DFT results

compound & symmetry & theory & result \\
\hline
tetragonal VLaO$_{4}$ & I4$_{1}$/amd & hybrid DFT (HSE06) & theoretical minimum vertical gap between the valence and conduction bands 4.60 eV \\
TaAlCa$_{2}$O$_{6}$ & R$\bar{3}$ & hybrid DFT (HSE06) & theoretical minimum vertical gap between the valence and conduction bands 5.89 eV; theoretical E$_{g}$^SOC 5.70 eV \\
Ir$_{2}$ZnS$_{4}$ & C2/m & hybrid DFT (HSE06) & theoretical minimum vertical gap between the valence and conduction bands 1.31 eV; theoretical E$_{g}$^SOC 1.34 eV \\
Mg2Al2Te2SeS2 & P-3m1 & hybrid DFT (HSE06) & theoretical minimum vertical gap between the valence and conduction bands 3.25 eV \\